Simulation summary

| Formula | Space group | Case | Method | Remark | Result |
|---|---|---|---|---|---|
| Cs2KI3 | P-3m1 | - | HSE | - | formation enthalpy -1.72 eV/atom |
| Ca2SnGeS4 | P2/m | - | r²SCAN | - | formation enthalpy -1.31 eV/atom |
| W2AuPd3 | Pmm2 | +1.6% uniaxial strain along [001] | CHGNet 0.3.0 (machine-learned potential) | without LO-TO splitting | maximum zone-center phonon frequency (no LO-TO splitting) 161 cm⁻¹ |
| InAl2P2N | I-4m2 | - | GGA-PBEsol | - | lowest zone-center optical phonon frequency (negative if imaginary) 79.32 cm⁻¹ |